Calculations on the (100) surface of BaCuPS4 (I-4) (16.9 Å film) with SCAN+rVV10 yield an E_vac − E_VBM of 5.02 eV.